Sc2In2YN5 (R-3m) was studied in DFT-PBEsol, where its effective mass of electrons equals 0.34 mₑ.

Within SevenNet-l3i5 (machine-learned potential), zincblende aluminum monophosphide (biaxially strained by -2.4% in the (111) plane) is found to have a strain energy E<sub>s</sub> of 14.22 meV atom⁻¹ and a mean in-plane normal stress in the tension-positive convention of -4.700 GPa.

monoclinic GaAu<sub>2</sub>Ca<sub>2</sub> (C2/m) was studied in r²SCAN+D4+SOC, where its volume equals 23 Å^3/atom.

tetragonal ordered Cd<sub>0.5</sub>Hg<sub>0.5</sub>Se (P-4m2) (8 GPa) was studied in DFT-r2SCAN, where its lowest zone-center optical phonon frequency (negative if imaginary) equals -28.11 cm-1.

Ba5Te3SSe (Cm) was studied in DFT-r2SCAN, where its formation enthalpy equals -2.2 eV/atom.

hexagonal Pd<sub>2</sub>La<sub>2</sub>GeAs (P-6m2) (1 GPa) was studied in DFT-r2SCAN, where its length of lattice vector a equals 4.359 Å, its lattice parameter c equals 8.240 Å, its crystal density equals 7.817 g/cm3, its mean nearest-neighbour (NN) spacing equals 2.758 Å, its minimum distance from La to its nearest neighbors equals 3.241 Å and its longest La bond length in the first coordination shell equals 3.263 Å.

rhombohedral cesium hexafluoroiodate(V) (R-3m) was studied in mBEEF, where its volume equals 20 Å^3/atom.

Within DFT-r2SCAN, CdZnSSe (Pm) is found to have a mean nearest-neighbour (NN) distance of zinc for a coordination number of 4 of 2.419 Å.